DFT results

## pristine amorphous HfO2 surface, reaction Hf(CH3COO)4* + 4 H* (on O) → Hf vacancy holding 4 H + Hf(CH3COO)4(g) at a top Hf atom (originally bonded to 5 O), simulation cell with a 1.19 nm² cross-section parallel to the surface
HSE06-D3(BJ)//r²SCAN+rVV10 results
remark: not checked against measurements; a state may be metastable; crowded by its periodic images; one patch of a glass that a learned potential made
ΔE_des of the etch product: 3.67 eV

## hexacoordinate site on the (100) face of ScF3, reaction Sc(acac)* + 2 F* → Sc vacancy + ScF2(acac)(g) at a top Sc atom (originally bonded to 6 F), simulation cell with a 1.62 nm² cross-section parallel to the surface
ωB97M-V//r²SCAN+rVV10 results
remark: not checked against measurements; includes a rearrangement of the surface; the vacancy's form may be peculiar to r2SCAN+rVV10
ΔE_des of the etch product: 4.62 eV

## clean MnO(100), reaction Mn(acac)2* + 2 H* (on O) → Mn vacancy holding 2 H + Mn(acac)2(g) at a top Mn atom (originally bonded to 5 O), simulation cell with a 1.35 nm² cross-section parallel to the surface
r²SCAN+rVV10 results
remark: not checked against measurements; a state may be metastable; a structure isn't fully relaxed
ΔE_des of the etch product: 2.85 eV

## GaF3(01-12) with one added GaF3 unit, reaction Ga(CH3)3* → Ga(CH3)3(g) at the added Ga atom (originally bonded to 6 F), 2.01 nm² cell
rev-vdW-DF2//r²SCAN+rVV10 results
remark: not checked against measurements; a state may be metastable
ΔE_des of the etch product: 1.86 eV

## ZnO(10-10) (wurtzite, P6_3mc, bare surface), reaction ZnCl2(PMe3)2* + 2 H* (on O) → Zn vacancy holding 2 H + ZnCl2(PMe3)2(g) at a top Zn atom (originally bonded to 3 O), simulation cell with a 1.34 nm² cross-section parallel to the surface
ωB97M-V//r²SCAN+rVV10 results
remark: not checked against measurements; a state may be metastable
ΔE_des of the etch product: 3.68 eV

## a-ZrF4, reaction Zr(hfac)* + 3 F* → Zr vacancy + ZrF3(hfac)(g) at a top Zr atom (originally bonded to 6 F), simulation cell with a 1.39 nm² cross-section parallel to the surface
ωB97M-V//r²SCAN+rVV10 results
remark: not checked against measurements; one site of one small amorphous model
ΔE_des of the etch product: 3.16 eV

## δ-ZnCl2(100) surface, reaction Zn(Me2amd)* + Cl* → Zn vacancy + ZnCl(Me2amd)(g) (Me2amd = N,N'-dimethylacetamidinate) at a top Zn atom (originally bonded to 4 Cl), simulation cell with a 1.82 nm² cross-section parallel to the surface
RPBE//r²SCAN+rVV10 results
remark: not checked against measurements
ΔE_des of the etch product: 0.78 eV

## MgCl2(10-14), reaction Mg(CO)* + 2 Cl* → Mg vacancy + MgCl2(CO)(g) at a top Mg atom (originally bonded to 5 Cl), 1.56 nm² cell
RPBE//r²SCAN+rVV10 results
remark: not checked against measurements
ΔE_des of the etch product: 1.80 eV

## amorphous Al2O3 with 7.2 F/nm², reaction Al(acac)2* + F* → Al vacancy + AlF(acac)2(g) at a top Al atom (originally bonded to 2 O and 2 F), simulation cell with a 1.11 nm² cross-section parallel to the surface
RPBE//r²SCAN+rVV10 results
remark: not checked against measurements; crowded by its periodic images; one patch of a glass that a learned potential made; the surface is metastable, as it has a lower form
ΔE_des of the etch product: -0.29 eV

## CuCl2(001) slab, reaction Cu(TMEDA)* + 2 Cl* → Cu vacancy + CuCl2(TMEDA)(g) (TMEDA = tetramethylethylenediamine) at a top Cu atom (originally bonded to 4 Cl), simulation cell with a 1.67 nm² cross-section parallel to the surface
HSE06-D3(BJ)//r²SCAN+rVV10 results
remark: not checked against measurements; a lower magnetic state may exist; a state may be metastable; its electronic state is in doubt
ΔE_des of the etch product: 2.45 eV

## MgF2(110) slab, reaction Mg(py)* + 2 F* → Mg vacancy + MgF2(py)(g) (py = pyridine) at a top Mg atom (originally bonded to 5 F), simulation cell with a 1.58 nm² cross-section parallel to the surface
HSE06-D3(BJ)//r²SCAN+rVV10 results
remark: not checked against measurements
ΔE_des of the etch product: 6.01 eV

## α-AlF3(11-20), reaction Al(NH3)* + 3 F* → Al vacancy + AlF3(NH3)(g) at a top Al atom (originally bonded to 5 F), simulation cell with a 1.39 nm² cross-section parallel to the surface
HSE06-D3(BJ)//r²SCAN+rVV10 results
remark: not checked against measurements
ΔE_des of the etch product: 4.24 eV